Ge atom occupying an W site in amorphous W39Si23N38, site-averaged
functional: PBEsol on r²SCAN geometries
remark: not checked against measurements; a learned potential made the glass; other atoms move most in some hops; some hops don't start from their lowest state; some hops end in hardly any well; sites were chosen for an easy hop of the host's atom
barrier to hop into a neighbouring W vacancy: 0.59 eV

SiO2(101) (α-cristobalite, 4.9 single silanols/nm²), band of the O-H stretch of OH bonded to Hf and In (mixed with the O-H stretch of OH bonded to Hf; one mode per cell) at the reacting site after the step Hf-O-H* + InMe3 → Hf-O-InMe2* + CH4 (earlier: HfCl4 binds at O-H and loses Cl as HCl, then H2O replaces the grafted group's Cl with OH, releasing HCl (three times)), cell area 1.6 nm²
functional: rev-vdW-DF2
remark: not checked against measurements; the product may have lower forms
infrared intensity (per cell, field normal to the surface): 0.8 km/mol

C in Fd-3m, cleavage through a sheet of interstitial H in the (111) plane, 9.12 H per nm² or 1 per 2 primitive cells of the plane, neutral cell, cut between atomic planes 1.54 Å apart
functional: r2SCAN
remark: the guests' form in the crystal is probably only metastable
rigid separation energy (at a rigid opening of 2.2 Å): 4.037 J/m²
rigid separation energy (rigidly separated, far apart): 4.143 J/m²

perovskite BaZrO3 with 1 N and 1 F both substituting for O per 8 formula units, energetically lowest arrangement found, zero-stress geometry, Pmm2, pseudocubic a ≤ b ≤ c (a shortest, c longest)
functional: PBEsol on r²SCAN+rVV10 geometries
remark: not checked against measurements; its symmetry isn't settled
mean Born effective charge of F along a: -1.31 e
mean Born effective charge of F along b: -1.32 e
mean Born effective charge of F along c: -2.91 e